Formula	Space group	System	Theory	Remark	Result
WNb	#11	-	TPSS	-	electronic density of states near the Fermi level (within about 0.2 eV) 0.686 states/eV per atom; mean magnitude of the group velocity on the Fermi surface 6.003 10⁵ m/s
Ba2ScO3	Immm	-	rev-vdW-DF2	-	electronic density of states near the Fermi level (within about 0.2 eV) 0.129 states/eV per atom
Zr3NiAgCuAl3	#174	-	DFT-PBEsol	-	electronic density of states near the Fermi level (within about 0.2 eV) 0.542 states/eV per atom; Hill-averaged shear modulus G_H 65.82 GPa; polycrystalline Young's modulus (Hill) 169.7 GPa; elastic stiffness coefficient c11 206.6 GPa; elastic stiffness coefficient c12 86.20 GPa; elastic stiffness coefficient c13 111.1 GPa
MgScIrPt	#216	-	mBEEF	doubtful	electronic density of states near the Fermi level (within about 0.2 eV) 0.305 states/eV per atom
Ni2CuAl	P4/mmm	-	DFT-r2SCAN	-	electronic density of states near the Fermi level (within about 0.2 eV) 0.253 states/eV per atom; mean magnitude of the group velocity on the Fermi surface 4.725 10⁵ m/s; polarization-averaged intraband plasma energy 4.061 eV; in-plane Drude plasma frequency 3.500 eV; intraband plasma energy for polarisation parallel to the c axis 4.997 eV; orientationally averaged ρλ figure of merit 18.06 10⁻¹⁶ Ω m²
Cr3Si-type Nb3Si	-	+1% [110] uniaxial strain	DFT-HSE06	doubtful: the cells may differ in a second way, such as a distortion that only some of them made, so their differences needn't come from the stated change	electronic density of states near the Fermi level (within about 0.2 eV) 0.878 states/eV per atom; E_strain -3.386 meV atom⁻¹; uniaxial stress (tension positive) 1.667 GPa
LuTi2InC	#123	-	WC	-	electronic density of states near the Fermi level (within about 0.2 eV) 0.752 states/eV per atom
TaInS2	P-6m2	+1.2% uniaxial strain along [0001]	DFT-r2SCAN	-	electronic density of states near the Fermi level (within about 0.2 eV) 0.352 states/eV per atom; mean magnitude of the group velocity on the Fermi surface 5.390 10⁵ m/s; polarization-averaged intraband plasma energy 3.875 eV; in-plane Drude plasma frequency 4.265 eV; intraband plasma energy for polarisation parallel to the c axis 2.943 eV; orientationally averaged ρλ figure of merit 21.15 10⁻¹⁶ Ω m²
Hf2TaC3	I4/mmm	-	DFT-r2SCAN	-	electronic density of states near the Fermi level (within about 0.2 eV) 0.195 states/eV per atom; polarization-averaged intraband plasma energy 5.711 eV; in-plane Drude plasma frequency 5.615 eV; intraband plasma energy for polarisation parallel to the c axis 5.897 eV; orientationally averaged ρλ figure of merit 13.32 10⁻¹⁶ Ω m²; ρλ figure of merit for basal-plane transport 13.64 10⁻¹⁶ Ω m²
ScZrRuRh	#216	-	WC	-	electronic density of states near the Fermi level (within about 0.2 eV) 0.376 states/eV per atom; mean magnitude of the group velocity on the Fermi surface 3.954 10⁵ m/s
LaNiAs	#194	-	PBEsol+SOC	-	electronic density of states near the Fermi level (within about 0.2 eV) 0.439 states/eV per atom
SrNi2Cu3	P6/mmm	on the lattice of SrNi2Zn3	MS0	doubtful: the cells may be in different spin or electronic states, so their differences needn't come from the stated change	electronic density of states near the Fermi level (within about 0.2 eV) 0.600 states/eV per atom
Al5NAs4	#44	constrained to the Ga5NAs4 lattice	DFT-PBEsol	-	electronic density of states near the Fermi level (within about 0.2 eV) 0.020 states/eV per atom
MgHg2SSe2	#156	-	DFT-HSE06	-	electronic density of states near the Fermi level (within about 0.2 eV) 0.200 states/eV per atom
Mg2Zr2Al	#139	-	DFT-r2SCAN	-	electronic density of states near the Fermi level (within about 0.2 eV) 0.601 states/eV per atom
Ag2HgGeSe4	#121	constrained to the K2HgGeSe4 lattice	optB88-vdW	-	electronic density of states near the Fermi level (within about 0.2 eV) 0.380 states/eV per atom
Ta2Co3Cu	#166	+6.75% shear, axes [0001] and [1-100]	optB86b-vdW	-	electronic density of states near the Fermi level (within about 0.2 eV) 1.086 states/eV per atom
Ni7Hg	#225	-	optB88-vdW	-	electronic density of states near the Fermi level (within about 0.2 eV) 1.485 states/eV per atom; spin polarisation of the electronic states near the Fermi level -71.63 %; maximum local spin moment 0.532 μB
VMnCd	#107	-	DFT-r2SCAN	-	electronic density of states near the Fermi level (within about 0.2 eV) 0.434 states/eV per atom; mean magnitude of the group velocity on the Fermi surface 1.973 10⁵ m/s
Ir5Ru3	#123	-	r²SCAN+rVV10	doubtful	electronic density of states near the Fermi level (within about 0.2 eV) 0.850 states/eV per atom
Ba2TiTaO6	#225	-	DFT-PBEsol	-	electronic density of states near the Fermi level (within about 0.2 eV) 0.214 states/eV per atom; Hill-averaged shear modulus G_H 106.6 GPa; polycrystalline Young's modulus (Hill) 267.4 GPa; elastic stiffness coefficient c11 334.1 GPa; elastic stiffness coefficient c12 104.8 GPa; elastic stiffness coefficient c44 101.5 GPa
RuNiCuAl2	#107	-1.2% [110] uniaxial strain	OFR2	-	electronic density of states near the Fermi level (within about 0.2 eV) 0.434 states/eV per atom
SnPb2CGe2	I-4m2	-	DFT-r2SCAN	-	electronic density of states near the Fermi level (within about 0.2 eV) 0.231 states/eV per atom; Hill-averaged shear modulus G_H 26.42 GPa; polycrystalline Young's modulus (Hill) 68.51 GPa; elastic stiffness coefficient c11 88.80 GPa; elastic stiffness coefficient c12 38.55 GPa; elastic stiffness coefficient c13 42.51 GPa
Nb2TiC3	#71	-	DFT-HSE06	-	electronic density of states near the Fermi level (within about 0.2 eV) 0.259 states/eV per atom
Pt4Pd3In	#139	constrained to the Pt4Pd3Al lattice	WC	-	electronic density of states near the Fermi level (within about 0.2 eV) 1.207 states/eV per atom
Mg2PdAg	#123	-	LDA (VWN)	doubtful	electronic density of states near the Fermi level (within about 0.2 eV) 0.343 states/eV per atom; mean magnitude of the group velocity on the Fermi surface 8.840 10⁵ m/s
ordered Sn0.25Ge0.75	#160	(0001) biaxial strain, ε = +1%	optB88-vdW	-	electronic density of states near the Fermi level (within about 0.2 eV) 0.075 states/eV per atom
MgSn4Se5	#166	(0001) biaxial strain, ε = +1%	DFT-HSE06	-	electronic density of states near the Fermi level (within about 0.2 eV) 0.008 states/eV per atom; E_strain 1.323 meV atom⁻¹; avg. in-plane stress (+ = tension) 0.823 GPa
VRh	Cmmm	+1.5% biaxial strain in the (100) plane	TM	-	electronic density of states near the Fermi level (within about 0.2 eV) 0.706 states/eV per atom; mean magnitude of the group velocity on the Fermi surface 2.651 10⁵ m/s; E_strain 5.655 meV atom⁻¹; avg. in-plane stress (+ = tension) 4.988 GPa
CuAu2AgIn	P3m1	-	PBEsol+SOC	-	electronic density of states near the Fermi level (within about 0.2 eV) 0.302 states/eV per atom
Ta2VSi2Ge	#65	-	DFT-r2SCAN	-	electronic density of states near the Fermi level (within about 0.2 eV) 0.495 states/eV per atom
MnAl2	#123	constrained to the MnGa2 lattice	DFT-HSE06	-	electronic density of states near the Fermi level (within about 0.2 eV) 0.329 states/eV per atom; spin polarisation of the electronic states near the Fermi level -12.68 %; maximum local spin moment 3.683 μB